Crystal & Case & Method & Lowest of the three vibrational frequencies of H (host atoms fixed) [cm^-1] & H vibrational frequency (second highest of three modes, frozen lattice) [cm^-1] & Highest of the three vibrational frequencies of H (host atoms fixed) [cm^-1] \\
\hline
hydrogen interstitial in the subsurface region of Al3Ti(110) (Al-terminated) & most stable subsurface site at depths of 2.15 to 5 Å, 1.4 H per nm² & rev-vdW-DF2 & 510 & 666 & 1477 \\
atomic H on the ferromagnetic Ni(111) surface & weakest-bound H at 14.7 atoms/nm² (7/cell), most stable site, others still adsorbed & rev-vdW-DF2 & 917 & 1032 & 1195 \\
H in a subsurface interstice of the Mo/Si-terminated tetragonal MoSi2(110) slab & 9.3 H/nm² adlayer (5 per cell), weakest-bound atom placed in its most stable position 2.15 to 4.3 Å beneath the surface, all others adsorbed & rev-vdW-DF2 & 864 & 1138 & 1328 \\